When a 6-atom Al cluster on bare Si(100), with buckled dimers (p(2×2)) (lowest form found, unreacted with the surface) is calculated with GGA-PBEsol (remark: the same calculation in r2SCAN+rVV10 missed its lab check; the flat form isn't level), the per-atom dissociation energy of the supported cluster into isolated adatoms is 0.39 eV, the adatom detachment energy (one atom, final state an isolated adatom) is -0.07 eV, the E_f/atom, referenced to the bulk metal is 0.06 eV, the average energy per atom needed to remove all atoms of the cluster from the surface to vacuum as free atoms is 3.75 eV, the energy to split into supported clusters of 4 and 2 atoms is 0.33 eV and the energy to split into supported clusters of 3 and 3 atoms is -0.41 eV.